compound & symmetry & case & functional & remark & result \\
\hline
the reaction CCC* → C2* + C* on Al/Ir-terminated IrAl(110) & - & - & RPBE//rev-vdW-DF2 & - & activation barrier relative to the adsorbed reactant 1.40 eV \\
fluorine–bismuth neutral-atom pair in isolation & - & lowest electronic state found, the interaction energy over the bare nuclei's repulsion & scalar-relativistic r2SCAN & not checked against measurements & screening function χ at an internuclear separation of 0.25 Å 0.169; screening function χ at an internuclear separation of 0.3 Å 0.131; screening function χ at an internuclear separation of 0.35 Å 0.103; screening function χ at an internuclear separation of 0.4 Å 0.0828; screening function χ at an internuclear separation of 0.45 Å 0.0672; screening function χ at an internuclear separation of 0.5 Å 0.0548 \\
hydroxylated α-Al2O3(0001), with 15.3 bridging OH per nm² & - & Al atom (bonded to F and 2 C, and to O of the surface) of intact adsorbed AlMe2F, coverage 0.73 per nm² & r2SCAN+rVV10 & - & interatomic distance between bonded Al and F atoms 1.72 angstrom; interatomic distance between bonded Al and C atoms 1.97 angstrom; Al–O bond length to the surface 1.89 angstrom; Δz above the uppermost heavy atom of the adsorbate-free surface 2.0 angstrom \\
a-In–Ga–Zn–O with cation ratio In:Ga:Zn = 5:1:6 & - & O atom (neighbours Zn at 1.98 Å (which has 4 O), Zn at 2.00 Å (4 O), In at 2.04 Å (4 O); 3.4 Å from the defect) at interstitial H (charge -1; as H on metal; nearest metals Zn at 1.6 Å, In at 2.0 Å, Zn at 3.0 Å, Ga at 3.1 Å and Zn at 3.2 Å) & r2SCAN ΔSCF & not checked against measurements; a learned potential made the glass; usually not the lowest form at this charge; without the cell's charged background, about 0.2 eV higher per unit of positive charge & O 1s XPS binding energy shift vs. the mean over O atoms in the defect-free film -0.23 eV \\
(2×2)-O_hcp/Ru(0001) at θ_O = 0.25 & - & Mo atom (in Cl3MoO; bonded to O and 3 Cl, and to O and Ru of the surface) of reacted MoOCl4 (split into Cl3MoO (on O and Ru) and Cl (on Ru)), coverage 0.99 per nm² & PBEsol ΔSCF on r2SCAN+rVV10 geometries & not checked against measurements; other products may be lower; less sure for a transition metal in a compound & shift in molybdenum 3d5/2 binding energy, after addition of the substrate's work function before adsorption, from that of molybdenum bonded to O and 4 Cl in MoOCl$_{4}$ vapour -5.03 eV \\
gas-phase protolysis Ru(dmpd)2 + HCl → Ru(dmpd)Cl + Hdmpd & - & Hdmpd: 2,4-dimethyl-1,3-pentadiene, dmpd: 2,4-dimethylpentadienyl & ωB97M-V//ωB97X-D3(BJ) & - & Eckart tunneling coefficient of the highest-lying transition state at 100 °C 1; Eckart tunneling coefficient of the highest-lying transition state at 200 °C 1; Eckart tunneling coefficient of the highest-lying transition state at 300 °C 1; Eckart tunneling coefficient of the highest-lying transition state at 400 °C 1 \\
α-cristobalite SiO2(101) with 4.9 single silanols per nm² & - & Cl atom (in Cl4Mo; bonded to Mo; accepting 2 H bonds from O; one of 2 alike) of the adsorbed product of the step O-H* + MoCl5 → O-MoCl4* + HCl, coverage 0.61 per nm² & PBEsol ΔSCF on r2SCAN+rVV10 geometries & not checked against measurements; the product may have lower forms & E$_{B}$(Cl 2p3/2) − E$_{B}$(Cl 2p3/2, Cl bonded to H in HCl gas) -2.53 eV \\
H-terminated 4H-SiC(11$\bar{2}$0) & - & reaction H* + H* → H2(g) (recombinative desorption) at two bonded surface atoms (Si-H and C-H), 1.07 nm² cell & transition-state theory on r2SCAN+rVV10 & this method missed its lab check on barriers & log10 of k in 1/s for the activated step at a temperature of 1100 °C 1.2; log10 of k in 1/s for the activated step at a temperature of 1350 °C 3.2; log10 of k in 1/s for the activated step at a temperature of 1600 °C 4.6 \\
tetragonal Hg$_{2}$Cd & I4/mmm & - & PBEsol + Boltzmann transport with electron-phonon scattering & the same calculation in r2SCAN missed its lab check on Hall coefficients for a constant mean free path; the lattice has imaginary phonons at 295 K in one or more functionals; the phonons aren't converged & ordinary Hall coefficient R$_{0}$ at 295 K in a weak field parallel to a (negative for electron-like carriers) 0.092 ×10⁻¹⁰ m³/C; R$_{H}$ (ordinary, B → 0, B ∥ c, T = 295 K, negative if electron-like) 0.502 ×10⁻¹⁰ m³/C; directionally averaged low-field Hall coefficient R$_{0}$ at T = 295 K 0.229 ×10⁻¹⁰ m³/C; 295 K Hall mobility calculated from directional means (phonon scattering only) 1.4 cm² V⁻¹ s⁻¹ \\
an O vacancy with 2 Y in place of 2 Hf beside it near the interface of amorphous HfO2 on amorphous InGaZnO4 & - & 0.0 Å into the amorphous HfO2 from interface 1 & TASK & one site in one model; one charge is only metastable; a nearby site is lower; a lower state of another sort isn't counted; includes a wider rearrangement of the stack; the same calculation in HSE06 missed its lab check & thermodynamic charge-state transition energy (0/-1) measured from the valence band top of amorphous InGaZnO$_{4}$ 3.78 eV; thermodynamic charge-state transition energy (0/-2) measured from the valence band top of amorphous InGaZnO$_{4}$ 2.82 eV \\
amorphous InGaZnO4 of low density (5.24 g/cm³) & - & Zn atom (bonded to 4 O; 3.95 Å from the defect) at an O vacancy holding two H (charge 0; as two H on metals; the missing O was bonded to 2 Ga and 2 Zn; nearest metals Ga at 1.8 Å, Zn at 2.1 Å, Ga at 2.7 Å, Zn at 2.7 Å and Zn at 3.6 Å) & r2SCAN & not checked against measurements; a learned potential made the glass; includes a lasting rearrangement of the glass; with the core hole its sign may differ & initial-state ΔBE(Zn 1s) vs. the Zn mean in the defect-free film 0.11 eV; initial-state Zn 1s core-level binding energy shift relative to the same atom in the defect-free structure -0.17 eV \\
gas-phase dissociative ionization e⁻ + AuMe(N2) → AuMe⁺ + N2 + 2 e⁻ & - & - & B2GP-PLYP-D3(BJ)//ωB97X-D3(BJ) & not checked against measurements & 0 K thermochemical threshold energy 10.10 eV \\
otherwise H-terminated Si(001)-2×1 & - & band of the umbrella of SiH3 bonded to Si (mixed with the umbrella of SiH3 bonded to Ge; one mode per cell) at the reacting site after the step Si2H6(g) → SiH3* + SiH3* (at neighbouring atoms of two dimers in one row (bare Si and bare Ge)), 2.4 nm² cell & rev-vdW-DF2 & the product may have lower forms & harmonic frequency 840 1/cm \\
AlN(10$\bar{1}$0) with 1 ML NH$_{2}$ atop surface Al and 1 ML H atop surface N (one per site) & - & band of the Al-N stretch of NH2 bonded to Al and Hf (mixed with the motion of the slab's own bonds; one mode per cell) at the reacting site after the step N-H* + Hf(NMe2)4 → N-Hf(NMe2)3* + HNMe2, 0.9 nm² cell & PBEsol & the product may have lower forms & harmonic frequency 665 1/cm \\
a-In–Ga–Zn–O with cation ratio In:Ga:Zn = 2:1:3 & - & O atom (bonded to 1 In and 3 Zn; 3.43 Å from the defect) at interstitial H (charge -1; as H on metal; nearest metals In at 1.7 Å, Ga at 2.6 Å, Zn at 2.7 Å, Ga at 2.8 Å and Zn at 3.1 Å) & r2SCAN & not checked against measurements; a learned potential made the glass; usually not the lowest form at this charge; includes a lasting rearrangement of the glass; without the cell's charged background, about 0.2 eV higher per unit of positive charge; with the core hole its sign may differ & initial-state ΔBE(O 1s) vs. the O mean in the defect-free film -0.05 eV; initial-state O 1s core-level binding energy shift relative to the same atom in the defect-free structure -0.04 eV \\
electron-attachment-induced fragmentation of vapor-phase PFBr$_{2}$ into PFBr⁻ and neutral Br & - & - & r2SCAN-D4//ωB97X-D3(BJ) & not checked against measurements & 0 K thermochemical threshold energy 1.64 eV \\
gas-phase dissociative ionization e⁻ + ZrF4(thf) → ZrF4 + THF⁺ + 2 e⁻ & - & thf: tetrahydrofuran & r2SCAN-D4//ωB97X-D3(BJ) & not checked against measurements & 0 K thermochemical threshold energy 9.88 eV \\
a-In–Ga–Zn–O with cation ratio In:Ga:Zn = 1:3:6 & - & O atom (neighbours Ga at 1.93 Å (which has 4 O), Zn at 1.96 Å (3 O), Zn at 1.97 Å (4 O), In at 2.25 Å (6 O); 2.26 Å from the defect) at an O vacancy (charge 0; the missing O was bonded to 2 In, 1 Ga and 1 Zn; nearest metals Zn at 1.8 Å, In at 1.8 Å, Ga at 2.3 Å, In at 2.6 Å and Zn at 3.3 Å) & r2SCAN with half a core hole & such values missed their lab check; a learned potential made the glass; it may ionize in a larger cell & chemical shift of the O K absorption edge onset vs. the same atom with the defect absent -0.42 eV; ΔE$_{centroid}$ (O K-edge XAS, relative to the same atom without the defect) -0.23 eV \\
aqueous-phase scission of the tin–oxygen bond in Sn(OH)$_{3}$-OSn(OH)$_{3}$ (a molecular model for SnO$_{2}$) by the OH⁻ ion & - & 2 further explicit waters, etchant at 1 mol/L, hydrolysis & PBE0-D3(BJ)/SMD//B3LYP-D4 & this method missed its lab check; the change with temperature is unreliable; the metal has fewer neighbors than in many solids, so may react far more easily than its film; the metal may hold too few waters; ωB97M-V's barriers on metals are below measured ones; forms with a further bridge, which can be much lower, were left out & log10 of the per-bond transition state theory rate in s⁻¹ at 80 °C in 1 M etchant 6.3 \\
ZnO (zinc oxide) & - & Sb substitutional on Zn, in its lowest form at each charge & DD-r2SCAN & not checked against measurements & lowest principal value of the force dipole tensor at defect charge q = +1, Fermi level at the top of the valence band (positive when it dilates the crystal) 6.8 eV; second-largest principal value of the elastic dipole tensor P$_{ij}$ at q = +1 with the Fermi level at the valence band edge (positive sign for expansion) 12.5 eV; highest principal component of the elastic dipole tensor, P$_{max}$ (charge state +1, Fermi level at the valence band maximum, positive for expansion of the host) 12.7 eV \\
the gas-phase abstraction Ru(CH3)Cp(CO)2 + OH → Ru(CH2)Cp(CO)2 + H2O & - & - & PW6B95-D3(BJ)//ωB97X-D3(BJ) & the same calculation in ωB97M-V missed its lab check on transition metals' reaction enthalpies & 298 K reaction enthalpy -73.2 kJ mol⁻¹ \\
amorphous Ga$_{2}$O$_{3}$ & - & O atom (neighbours Ga at 1.83 Å (which has 4 O), Ga at 1.99 Å (5 O), Ga at 2.09 Å (5 O), Ga at 2.09 Å (5 O)), defect-free, quenched sample 3, 1 eV broadening, energy scale calibrated to ZnO's measured peak & LAK with a full core hole on r2SCAN geometries & not checked against measurements; a learned potential made the glass & O K-edge absorption cross section at the 1st of 2 peaks 1.21 Mb; σ$_{abs}$ at O K-edge peak 2 of 2 0.91 Mb \\
the reaction CH2NH2* → CHNH2* + H* on Co/Si-terminated CoSi(100) & - & - & rev-vdW-DF2 & this method missed its lab check; the barrier may be too low, as DFT didn't follow the whole path & activation barrier relative to the adsorbed reactant 0.99 eV \\
argon–selenium neutral-atom pair in isolation & - & lowest electronic state found, relative to the separate atoms & scalar-relativistic PBE0 & not checked against measurements & pair interaction energy at an interatomic distance of 3 Å 0.116 eV; pair interaction energy at an interatomic distance of 3.25 Å 0.039 eV \\
a-Ga-Zn-O (cation ratio Ga:Zn = 1:2) & - & Zn atom (bonded to 4 O; 3.82 Å from the defect) at interstitial H (charge +1; as a hydroxyl; nearest metals Ga at 2.4 Å, Zn at 2.4 Å, Zn at 2.4 Å, Zn at 2.7 Å and Zn at 2.9 Å) & HSE06 on r2SCAN geometries & such values missed their lab check; a learned potential made the glass; includes a lasting rearrangement of the glass & electric quadrupole interaction constant C_Q(⁶⁷Zn) 30.2 MHz \\
a-Si:H with 10 at.% H (H$_{12}$Si$_{108}$ model) & - & reaction Si-Si + HF → Si-F + H-Si of one molecule with one Si-Si bond, at one 2.36 Å bond picked as typical, with the attacked Si bonded to 4 Si, and the leaving Si to 4 Si at angles of 88°, 102° and 111° to the bond, with the molecule beside it, before it reacts & r2SCAN+rVV10 & a learned potential made the glass & attacked-Si Bader charge -0.23 e; QTAIM charge of the leaving Si atom 0.05 e; Bader charge of the molecule-derived F -0.82 e; Bader effective charge of the H atom that undergoes transfer 0.64 e \\
Ti in place of one Si atom in the top plane of the Si/Ti-terminated Ti5Si3(0001) surface & - & - & r2SCAN+rVV10 on rescaled rev-vdW-DF2 geometries & the same calculation in rev-vdW-DF2 missed its lab check on pure metals; the slab may have a lower magnetic state & substitutional energy of Ti at the Si site (μ_Ti and μ_Si from the pure solids) 2.89 eV; ΔE$_{seg}$ (this site minus the equivalent site at 5.1 Å depth) -0.34 eV \\
interstitial C in an Ru(0001)-electroded amorphous SiO$_{2}$ stack with an areal O excess of 1.1 nm⁻² & - & 1.0 Å from the electrode's outer plane at interface 1, 10.5×10¹³ per cm² & PBEsol & one site in one model; not checked against measurements & formation energy at the electrode's Fermi level (against graphite) -0.09 eV \\
(111) surface of BaF$_{2}$ & - & reaction Ba* + 2 F* → Ba vacancy + BaF2(g) at a top Ba atom (originally bonded to 7 F), 1.48 nm² cell & r2SCAN+rVV10 & not checked against measurements & ΔE$_{des}$ of the etch product 5.99 eV \\
RuAl growth by thermal ALD from ruthenium acetylacetonate, Ru(acac)3, and then AlH(CH$_{3}$)$_{2}$ on aluminum-terminated RuAl(100) & - & doses: 10 Pa for 2 s then 100 Pa for 10 s, with 5 s purges, acac: acetylacetonate & a mean-field microkinetic model on r2SCAN+rVV10//rev-vdW-DF2 (worse than guessing on published processes) & this model missed its lab check; the model has no sink for the precursor's carbon, so any that stays limits growth; saturation is unsure, as dense layers rebuild the surface; the cycles deposit an excess of the co-reactant's metal, off the film's composition, with solid Al2O3 favoured; the co-reactant alone keeps depositing its own metal & net growth per cycle (GPC) of Al at 400 °C 140 atoms/nm²; net growth per cycle (GPC) of Ru at 400 °C 1.3 atoms/nm² \\
an isolated pair of neutral F and K atoms & - & lowest electronic state found, spin-unrestricted & scalar-relativistic LDA & unlike r2SCAN's & N↑ − N↓ at 0.4 Å separation 2 \\
Sn substitutional at the Ga site of freestanding single-layer GaSe & - & - & dielectric-dependent range-separated hybrid r2SCAN & such values missed their lab check & (+/0) level relative to the valence band maximum 2.26 eV; donor ionization energy (+/0) 1.48 eV; ε(+1/0) vs. vacuum -4.53 eV; acceptor ionization energy (0/−) 2.80 eV; (0/−) level's depth below the conduction band minimum 0.94 eV; ε(0/-1) vs. vacuum -4.00 eV \\